Calculated properties

the Mo Σ9(114) grain boundary with a vacancy at the tight site was studied in r²SCAN, where its energy of segregation per defect equals -3.02 eV, its GB energy equals 2.13 J/m2, its excess volume per unit grain boundary area equals 0.317 Å and its grain boundary specific resistivity equals 0.9017 fΩ m².

Within PET-MAD (a learned potential), a Σ3(111) grain boundary in Ir with P in hole 1 is found to have an energy of segregation per defect of -0.509 eV, a GB energy of -1.21 J/m2 and an excess volume per unit grain boundary area of 1.60 Å.

the S-doped Ru (11-23) grain boundary (dopant at interstitial position 2, small-volume Ru site vacant) was studied in PET-MAD (a learned potential), where its energy of segregation per defect equals -1.21 eV, its GB energy equals 1.53 J/m2 and its excess volume per unit grain boundary area equals 0.811 Å.

Within PET-MAD (a learned potential), Ir Σ3(112) with substitutional Si at the compressed GB site is found to have an energy of segregation per defect of 0.182 eV, a GB energy of 1.00 J/m2 and an excess volume per unit grain boundary area of 0.840 Å.

a Σ3(111) grain boundary in Cu with C in hole 2 and C in hole 3 and its roomy atom taken out and its tight atom taken out, in a 2-fold cell was studied in PET-MAD (a learned potential), where its energy of segregation per defect equals -0.623 eV, its GB energy equals -0.142 J/m2 and its excess volume per unit grain boundary area equals 3.95 Å.

Within r²SCAN, a (10-15) grain boundary in Ru, second form, with O in hole 3 and O for its roomy atom and O for its tight atom is found to have an energy of segregation per defect of -2.32 eV, a GB energy of -1.40 J/m2, an excess volume per unit grain boundary area of 1.11 Å and a grain boundary specific resistivity of 0.998 fΩ m².

Within PET-MAD (a learned potential), a Σ9(114) boundary in copper with sulfur replacing the host atom at the tightly packed site is found to have an energy of segregation per defect of 0.261 eV and an excess volume per unit grain boundary area of 0.877 Å.

a Σ5(310) grain boundary in Cu with O in hole 1 and O in hole 2 and O in hole 3 was studied in PET-MAD (a learned potential), where its energy of segregation per defect equals -1.08 eV, its GB energy equals -1.62 J/m2 and its excess volume per unit grain boundary area equals 1.51 Å.